Computed values

With DFT-PBE, we obtain for Zr2HfSi3N8 (P1, No. 1) an electron effective mass of 1.06 m₀.